Simulation summary

Formula	Case	Theory	Remark	Result
gaseous Mo(cod)(CO)4⁺	doublet, cation of: tetracarbonyl(1,5-cyclooctadiene)molybdenum	ωB97X-D3(BJ)	-	Hirshfeld charge of the molybdenum atom 0.37 e; Hirshfeld charge on the 1,5-cyclooctadiene ligand 0.34 e; minimum Hirshfeld charge on a single CO ligand 0.04 e; most positive carbonyl ligand charge (Hirshfeld) 0.11 e; spin population (Hirshfeld) of the molybdenum atom 0.71; Hirshfeld spin population on the 1,5-cyclooctadiene ligand 0.05
gaseous Mo(C2H4)(CO)	name: carbonyl(ethylene)molybdenum	ωB97X-D3(BJ)	a ground state's spin is unsure	Hirshfeld charge of the molybdenum atom 0.29 e; sum of Hirshfeld atomic charges over the ethylene ligand -0.23 e; net Hirshfeld charge on coordinated CO -0.06 e; spin population (Hirshfeld) of the molybdenum atom 3.64; Hirshfeld spin population on the ethylene ligand -0.01; Hirshfeld Nα − Nβ for the carbonyl ligand 0.37
gaseous Mo(CO)6⁺	doublet, cation of: hexacarbonylmolybdenum	ωB97X-D3(BJ)	-	Hirshfeld charge of the molybdenum atom 0.32 e; Hirshfeld group charge per coordinated carbonyl 0.11 e; spin population (Hirshfeld) of the molybdenum atom 0.69; spin population per CO ligand (Hirshfeld) 0.05
gaseous Mo(dmae)⁺	quintet, cation of: (2-dimethylaminoethoxo)molybdenum	ωB97X-D3(BJ)	-	Hirshfeld charge of the molybdenum atom 0.74 e; Hirshfeld charge on the 2-dimethylaminoethoxo ligand 0.26 e; spin population (Hirshfeld) of the molybdenum atom 3.69; Hirshfeld spin population on the 2-dimethylaminoethoxo ligand 0.31
gaseous Mo(O)H2	name: dihydridooxomolybdenum	ωB97X-D3(BJ)	-	Hirshfeld charge of the molybdenum atom 0.66 e; Hirshfeld charge of the oxygen atom -0.32 e; Hirshfeld atomic charge of each H -0.17 e; spin population (Hirshfeld) of the molybdenum atom 2.02; spin population (Hirshfeld) of the oxygen atom -0.05; integrated spin density on each H atom (Hirshfeld partitioning) 0.01
gaseous Mo(NMe2)2	name: bis(dimethylamido)molybdenum	ωB97X-D3(BJ)	-	Hirshfeld charge of the molybdenum atom 0.39 e; Hirshfeld partial charge on each N(CH3)2 ligand -0.19 e; spin population (Hirshfeld) of the molybdenum atom 3.75; Hirshfeld spin population on each NMe2 ligand 0.12
gaseous MoF5(SMe)	name: pentafluoro(methanethiolato)molybdenum	ωB97X-D3(BJ)	-	Hirshfeld charge of the molybdenum atom 1.00 e; min. signed Hirshfeld charge on one F atom -0.23 e; highest Hirshfeld charge on any F atom -0.19 e; Hirshfeld charge on the methanethiolato ligand 0.06 e
gaseous MoO2EtCl	name: chloro(ethyl)dioxomolybdenum	ωB97X-D3(BJ)	-	Hirshfeld charge of the molybdenum atom 0.89 e; Hirshfeld atomic charge of each O -0.33 e; Hirshfeld charge of the ethyl ligand -0.06 e; Hirshfeld charge of the chlorine atom -0.18 e
gaseous MoMeF3⁻	quartet, anion of: trifluoro(methyl)molybdenum	ωB97X-D3(BJ)	-	Hirshfeld charge of the molybdenum atom 0.52 e; q_Hirshfeld(CH₃) -0.31 e; min. signed Hirshfeld charge on one F atom -0.41 e; highest Hirshfeld charge on any F atom -0.40 e; spin population (Hirshfeld) of the molybdenum atom 2.61; methyl Hirshfeld spin population 0.09
gaseous MoF(OH)⁺	quartet, cation of: fluoro(hydroxo)molybdenum	ωB97X-D3(BJ)	-	Hirshfeld charge of the molybdenum atom 1.12 e; Hirshfeld charge of the fluorine atom -0.16 e; Hirshfeld (stockholder) charge of coordinated OH 0.03 e; spin population (Hirshfeld) of the molybdenum atom 2.93; spin population (Hirshfeld) of the fluorine atom 0.05; OH ligand Hirshfeld spin population 0.02
gaseous MoOCl2⁺	doublet, cation of: dichlorooxomolybdenum	ωB97X-D3(BJ)	-	Hirshfeld charge of the molybdenum atom 1.05 e; Hirshfeld charge of the oxygen atom -0.15 e; Hirshfeld atomic charge of each Cl 0.05 e; spin population (Hirshfeld) of the molybdenum atom 0.91; spin population (Hirshfeld) of the oxygen atom -0.03; integrated spin density on each Cl atom (Hirshfeld partitioning) 0.06
gaseous MoCl3(PMe3)⁻	quintet, anion of: trichloro(trimethylphosphine)molybdenum	ωB97X-D3(BJ)	-	Hirshfeld charge of the molybdenum atom 0.22 e; min. signed Hirshfeld charge on one Cl atom -0.45 e; highest Hirshfeld charge on any Cl atom -0.41 e; Hirshfeld charge on the trimethylphosphine ligand 0.06 e; spin population (Hirshfeld) of the molybdenum atom 3.44; min. Hirshfeld spin on one Cl atom 0.12